Simulation summary

RPBE predicts that the Σ17 (530)[001] symmetric tilt grain boundary in fcc Al (remark: not checked against measurements) has a work of separation of 1.41 J/m².
r2SCAN meta-GGA predicts that the SnO2 (rutile) (201)[010] STGB (remark: not checked against measurements; may depend on the cell's size) has a work of separation of 1.61 J/m².
RPBE predicts that the bcc Mo(001)/O/bcc Mo(001) junction with 28.5 O atoms per nm² (listed from the bottom up, close-packed rows parallel) (remark: the same calculation in r2SCAN missed its lab check; an idealized interface; a lower structure may exist) has a work of separation (at the weakest cut) of 0.74 J/m².
DFT (PBEsol) gives the Σ53 (6-41)[11-2] symmetric tilt grain boundary in bcc Ta (remark: not checked against measurements; may depend on the cell's size) a work of separation of 4.16 J/m².
r2SCAN meta-GGA predicts that the fcc Cu grain boundary (Σ13, symmetric tilt, rotation axis [001], GB plane (320)) (remark: not checked against measurements) has a work of separation of 3.01 J/m².
r2SCAN meta-GGA gives the Σ11 (110)/(-7 -7 12)[1-10] asymmetric tilt grain boundary in bcc W (remark: not checked against measurements) a work of separation of 4.57 J/m².
r2SCAN meta-GGA predicts that [1-100] symmetric tilt grain boundary with (1 1 -2 11) boundary plane in hcp Ru (remark: not checked against measurements) has a work of separation of 4.34 J/m².
DFT (PBEsol) predicts that [1-210] symmetric tilt grain boundary with (20-25) boundary plane in hcp Zr (remark: not checked against measurements; the work of separation may be too high; may depend on the cell's size) has a work of separation of 3.34 J/m².
r2SCAN meta-GGA predicts that the Si-terminated fluorite CoSi2(111)/N/Si-terminated fluorite CoSi2(111) junction with 11.4 N atoms/nm² (listed from the bottom up, close-packed rows parallel, the two leads twinned) (remark: this method missed its lab check; an idealized interface; a lower structure may exist) has a work of separation (at the weakest cut) of 2.16 J/m².
DFT (PBEsol) predicts that the Σ37 (743)[-111] symmetric tilt grain boundary in CsCl-type IrAl (remark: not checked against measurements; may depend on the cell's size) has a work of separation of 3.76 J/m².
HSE06 hybrid DFT gives the (411) twin boundary in rutile TiO2 (remark: not checked against measurements; may depend on the cell's size; a lower structure may exist; the cut leaves faces that lie above the crystal's plain ones; the boundary is a wide layer) a work of separation of 1.24 J/m².
RPBE predicts that the Σ31 (7-32)[11-2] symmetric tilt grain boundary in fcc Rh (remark: not checked against measurements) has a work of separation of 3.24 J/m².
DFT (PBEsol) gives the (30-31)[1-210] symmetric tilt grain boundary in AlB2-type TiB2 (remark: not checked against measurements) a work of separation of 6.27 J/m².
r2SCAN meta-GGA predicts that a symmetric Σ51 (117) [1-10] tilt boundary in fcc silver (remark: not checked against measurements; the cut leaves faces that lie above the crystal's plain ones) has a work of separation of 1.80 J/m².
DFT (PBEsol) predicts that the twin boundary on (30-35) in WC-type MoP (remark: not checked against measurements) has a work of separation of 3.91 J/m².
RPBE gives the (103) twin boundary in C54 TiSi2 (with a the shortest axis and c the longest) (remark: not checked against measurements) a work of separation of 2.85 J/m².